DFT results

PBEsol predicts that an I dopant on a Te site (ITe) (site 2 of 2) in Ge6SSe3Te2 (space group P3m1) (substitution level 1/6) (remark: doubtful: it relaxed to a cell whose proportions differ from the given one's by over 8%) has a ΔE_sub of 0.34 eV. mBEEF predicts that a Ga dopant on an Al site (GaAl) in Ag2Zn3Al2 (space group C2/m) (substitution level 1/8) (remark: doubtful: it includes the strain energy of another functional's geometry) has a ΔE_sub of 0.10 eV. r2SCAN predicts that a Sn dopant on a P site (SnP) in BaSiP2O8 (space group C2/m) (substitution level 1/8) has a ΔE_sub of 7.34 eV. HSE06 predicts that Mn substituting for Mo in TaWMo2N4 (space group P-3m1) (1 in 8) has a ΔE_sub of 0.21 eV. PBEsol predicts that a Ti dopant on a Nb site (TiNb) (next to 4 Ge, 4 Nb, 4 Ni and 1 Si) in Nb2Ni2GeSi (space group P4mm) (substitution level 1/8) has a ΔE_sub of -0.33 eV. r2SCAN predicts that Y substituting for Zr in ZrRu3C (space group Pm-3m) (1 in 8) has a ΔE_sub of 0.36 eV. GAM gives In substituting for Sn in La3SnO3 (space group C2/m) (1 in 4) (remark: doubtful: it includes the strain energy of another functional's geometry) a ΔE_sub of 0.45 eV. HSE06 predicts that a F dopant on a S site (FS) in rock salt scandium monosulfide (space group Fm-3m) (substitution level 1/16) (remark: doubtful) has a ΔE_sub of -0.45 eV. HSE06 predicts that an Au dopant on a Cu site (AuCu) (site 5 of 5) in AgCu7 (space group P2/m) (substitution level 1/28) (remark: doubtful: it includes the strain energy of another functional's geometry) has a ΔE_sub of -0.26 eV. SevenNet-0 (machine-learned potential) gives a Se dopant on an O site (SeO) in anti-ThCr2Si2-type La2BiO2 (substitution level 1/10) a ΔE_sub of 4.85 eV. MS-PBEl predicts that a Cl dopant on a Se site (ClSe) in Sn3SeTe2 (space group P-3m1) (substitution level 1/4) (remark: doubtful) has a ΔE_sub of 0.33 eV. r2SCAN predicts that a Cd dopant on an In site (CdIn) in antiperovskite Ni3InN (substitution level 1/8) has a ΔE_sub of 0.07 eV. HSE06 gives a Cd dopant on an Al site (CdAl) (site 3 of 3) in Sr2Au3AgAl4 (space group C222) (substitution level 1/12) a ΔE_sub of 0.35 eV. LDA predicts that Sn substituting for Ga in V4NiGaC2 (space group P-6m2) (1 in 4) (remark: doubtful: it includes the strain energy of another functional's geometry) has a ΔE_sub of 0.76 eV. r²SCAN+SOC predicts that a Ti dopant on a Hf site (TiHf) in HfNb2P (space group Cmcm) (substitution level 1/6) has a ΔE_sub of 0.39 eV. SCAN+rVV10 predicts that an Au dopant on an Ir site (AuIr) (4-fold site) in La3Ir4P4 (space group Immm) (substitution level 1/12) (remark: doubtful: it includes the strain energy of another functional's geometry) has a ΔE_sub of 1.46 eV. HSE06 predicts that Sb substituting for S (next to 1 Bi and 2 In) in Bi2InS4I (space group C2/m) (1 in 24) (remark: doubtful: it includes the strain energy of another functional's geometry) has a ΔE_sub of 2.46 eV. r²SCAN-L predicts that a Se dopant on a P site (SeP) in HfTiAsP (space group P6_3mc) (substitution level 1/8) has a ΔE_sub of 0.71 eV. r2SCAN gives a Sn dopant on a Si site (SnSi) in zinc metasilicate (space group Ibam) (substitution level 1/8) (remark: doubtful: the cell isn't fully relaxed) a ΔE_sub of 5.00 eV. r²SCAN+SOC predicts that an In dopant on a Pb site (InPb) (site 4 of 4) in Pb7STe6 (space group P-1) (substitution level 1/14) (remark: doubtful: it includes the strain energy of another functional's geometry) has a ΔE_sub of 0.28 eV. optB86b-vdW predicts that a Pb dopant on a Sn site (PbSn) in NaCl-type tin monoselenide (substitution level 1/16) (remark: doubtful: it includes the strain energy of another functional's geometry) has a ΔE_sub of -0.13 eV. PBEsol predicts that an Au dopant on a Cu site (AuCu) in NiCu2Al3 (space group P4/mmm) (substitution level 1/8) has a ΔE_sub of -0.08 eV. r²SCAN+D3(BJ) gives a Si dopant on an In site (SiIn) (next to 4 P) in In4NP3 (space group Amm2) (substitution level 1/16) (remark: doubtful: it includes the strain energy of another functional's geometry) a ΔE_sub of -0.73 eV. r2SCAN gives a Bi dopant on a Sn site (BiSn) in Ag4Sn2Se5 (space group C2/m) (substitution level 1/6) a ΔE_sub of -0.03 eV.